{"formula": "Zr3NbBi", "sg": "C2/m", "case": "(001) surface, 11.0 Å film", "xc": "hybrid DFT (HSE06)", "remark": "doubtful: it includes the strain energy of another functional's geometry", "surface energy [J/m2]": 0.89}